Simulation summary

crystal & method & result \\
\hline
SrS (100) with a hexagonal MoTe2 (0001) overlayer & r²SCAN+rVV10 & work of separation 0.352 J m-2; d_min (film–substrate) 3.75 Å; dipole potential step across the interface 0.192 eV \\
Fm-3m Al(100) on P4/mmm TiAlN2(001) [rock salt (100)] & r²SCAN+rVV10 & work of separation 1.81 J m-2; d_min (film–substrate) 2.20 Å; contact potential difference 2.67 eV \\
P-3m1 Ag2BaS2(0001) on R-3 MgTiO3(0001) & r²SCAN+rVV10 & work of separation 0.933 J m-2; d_min (film–substrate) 2.42 Å; dipole potential step across the interface 0.301 eV \\
As2Te3 (100) with a RuAl2 (101) overlayer & r²SCAN+rVV10 & work of separation 1.39 J m-2; d_min (film–substrate) 2.42 Å; dipole potential step across the interface 0.327 eV \\